With DFT (r2SCAN), we obtain for Hf5Ge3N (P63/mcm, #193) a mean Bader charge (Hf) of 1.43 e, a mean Bader charge (Ge) of -1.76 e and a mean Bader charge (N) of -1.86 e.